crystal	space group	case	functional	remark	result
H2S/zb-ZnS(110) (one molecule per top-layer Zn, 1/3 dissociated into SH and H)	-	band of the antisymmetric Si-C stretch of CH3 bonded to Si (mixed with the rock of CH3 bonded to Si; one mode per cell) at the reacting site after the step S-H* + SiMe3(NMe2) → S-SiMe3* + HNMe2, slab model with a cell area of 1.2 nm²	rev-vdW-DF2	the product may have lower forms	mean bond distance of the stretching bonds 1.868 Å
cubic diamond (carbon)	-	substitutional Co dopant, N↑ − N↓ equivalent to 2 μB at q = -1 and 3 μB at q = -2	HSE	such barriers missed their lab check, and real ones can be far lower	height of the crossing point above the initial-state minimum in the configuration coordinate diagram, electron capture at q = -1 0.35 eV; Marcus activation energy for electron capture by the defect in charge state -1 0.34 eV
reaction AlH* → Al* + H* on Al/Cu-terminated θ-CuAl2(101)	-	-	RPBE//rev-vdW-DF2	-	intrinsic activation energy of the surface step, from the adsorbed reactant 0.38 eV
hafnium oxide (HfO2)	Pca21, orthorhombic	complex formed by interstitial O and interstitial O, charge +2, at a 3-fold site of O, C1 symmetry, local vibrational mode: the highest of 3, mainly a stretch of O-O	RPBE at r2SCAN's lattice	its lab check passed, but had no case like this	harmonic frequency ω 923 cm-1